When PtO2/HfS3 bilayer is calculated with r2SCAN+rVV10 with HSE06 band edges (remark: this method failed a lab check: barrier for holes), the valence band offset of the bottom layer with respect to the top layer is 1.578 eV.